First-principles data

When the surface reaction CpAl(N(CH3)2)2(ads) → CpAl(N(CH3)2)(ads) + N(CH3)2(ads) on Al/Ir-terminated IrAl(110) is calculated with r²SCAN+rVV10//rev-vdW-DF2 (remark: this method puts whole depositions too far uphill), the reaction energy (each species adsorbed separately) is 0.06 eV.
When polar o-HfO2 with 6.25% of the cations replaced by Al and 1.56% of the O sites left vacant as compensation ((001) film at 0% biaxial strain, one quasi-random Hf30Al2O63 cell, uniform polarization reversal with oxygen crossing the cation planes, through Pbcm) is calculated with r2SCAN (remark: not checked against measurements), the switching barrier is 174.5 meV per formula unit, the energy of the reversed state relative to the start, with the dopants left in place is 13.8 meV per formula unit and the spontaneous polarization (half the charge switched along c) is 74.0 μC/cm².
We ran HSE06 on r²SCAN+rVV10 geometries on Y in place of Zr paired with a vacancy of O at the 180° domain wall on (010) in polar orthorhombic (Pca21) ZrO2 (with the tetragonal pattern kept and the polar layers in register, charge +1, defect at (0, 0, 0) and (0.25, -0.25, 0.25) of the non-polar parent's cell, 3-fold O site, one defect per 54 Å² of wall) (remark: not checked against measurements; the defect's form is only metastable; uncorrected for its images' field, which can attract the wall) and found that its size of its energy difference between the two domains is 0.033 eV.
We ran transition-state theory on HSE06-D3(BJ)//r²SCAN+rVV10 on the etch step F2(g) → F (on a further Ge and a further Si) + F (on a further Si), with the surface's Ge-Si parted (the first reaction of F2 near the Si-Ge back bond of (*Ge)SiF3; once the site has reacted with 2 F2; Ge in place of three of the site's Si neighbours) on Si(100)-(2×1):F with one F on each dimer atom (1.18 nm² cell) (remark: r2SCAN+rVV10 missed its lab check on barriers; a lower path may exist; another bond may react more easily; the saddle may be that of another motion) and found that its log10 of the rate of crossing the barrier in s⁻¹ (from the gas at 1 Torr, per free site, 25 °C) is -0.1, its log10 of the rate of crossing the barrier in s⁻¹ (from the gas at 1 Torr, per free site, 250 °C) is 1.3 and its log10 of the rate of crossing the barrier in s⁻¹ (from the gas at 1 Torr, per free site, 600 °C) is 2.1.
When wz-Al0.67Sc0.33N:Ca,Ti with 2.08% Ca and 2.08% Ti as percentages of all cation sites (stress-free, one quasi-random Al30Sc16TiCaN48 cell, single domain) is calculated with r2SCAN (remark: not checked against measurements), the elastic constant C11 is 301 GPa, the elastic constant C12 is 146 GPa, the elastic constant C13 is 130 GPa, the elastic constant C33 is 200 GPa and the elastic constant C44 is 100 GPa.
When SiCl2I* dissociation to SiCl2* and I* on Mo/Si-terminated t-MoSi2(110) is calculated with rev-vdW-DF2 (remark: not checked against measurements), the reaction energy (each species adsorbed separately) is 0.14 eV.
When the SnHCl3···AlH2Cl product complex formed by gas-phase ligand exchange between SnCl4 and AlH3 (singlet) is calculated with ωB97X-D3(BJ), the Sn-Cl distance (bond that the reaction breaks) is 2.93 Å, the Sn-Cl Mayer bond order (bond that the reaction breaks) is 0.29, the Al-H distance (bond that the reaction breaks) is 3.69 Å, the Al-H Mayer bond order (bond that the reaction breaks) is 0.00, the Sn-H distance (bond that the reaction forms) is 1.68 Å and the Sn-H Mayer bond order (bond that the reaction forms) is 0.91.
We ran RPBE//r²SCAN+rVV10 on tetrakis(ethylmethylamido)hafnium adsorbed on bare TiN(100) (1.16 nm² cell) (remark: not checked against measurements; crowded by its periodic images) and found that its molecular adsorption energy (negative if bound) is 1.39 eV.
We ran HSE06 on C15 Al2Sc [Fd-3m] (r2SCAN structure) and found that its ballistic conductance per area (across the (001) plane) is 0.519 ×10¹⁵ S/m², its ballistic conductance per area (across the (110) plane) is 0.537 ×10¹⁵ S/m² and its ballistic conductance per area (across the (111) plane) is 0.536 ×10¹⁵ S/m².
We ran RPBE//rev-vdW-DF2 on the reaction CH3NH* → CH2NH* + H* on Si-terminated NiSi2(111) (remark: not checked against measurements) and found that its reaction energy (each species adsorbed separately) is 0.75 eV.
We ran r²SCAN-D4//ωB97X-D3(BJ) on dissociative electron ionisation of an isolated SiCl(NH2) molecule into SiCl⁺, neutral NH2 and 2 outgoing electrons (remark: not checked against measurements) and found that its thermochemical threshold energy at 0 K is 11.80 eV.
When an N atom (in F2N; bonded to 2 F, and to Ge of the surface) of reacted NF3 (split into F2N (on Ge) and F (on Ge)) on Ge(100)-p(2×2) (clean, buckled dimers) (coverage 0.78 per nm²) is calculated with r²SCAN ΔSCF on r²SCAN+rVV10 geometries (remark: not checked against measurements; other products may be lower; less sure, as electrons probably drifted into a level that the hole pulls down), the core-level N 1s binding-energy shift (relative to N bonded to 3 F in gaseous NF3) is -8.04 eV and the final-state (screening) part of the N 1s shift (relative to N bonded to 3 F in gaseous NF3) is -3.91 eV.
When the reaction Hf(NMe2)4 → Hf(NMe2)3* + NMe2* (dissociative adsorption) on clean AlN(10-10) (0.93 nm² cell) is calculated with r²SCAN+rVV10, the zero-point correction to the reaction energy (from the separated reactants to the product) is 0.03 eV.
We ran r2SCAN on interstitial Ni in WC [P-6m2] (remark: not checked against measurements) and found that its solution energy (against bulk Ni) is 5.45 eV.
When the gas-phase dissociative ionization e⁻ + SiH3(NsBu2) → SiH2(NsBu2)⁺ + H + 2 e⁻ is calculated with r²SCAN-D4//ωB97X-D3(BJ) (remark: not checked against measurements), the thermochemical threshold energy at 0 K is 9.60 eV.
When the reaction MeCpH* → (MeCp)* + H* on Ru(0001) (MeCpH: 1-methylcyclopentadiene) is calculated with optB88-vdW//rev-vdW-DF2 (remark: not checked against measurements), the reaction energy (each species adsorbed separately) is -0.62 eV.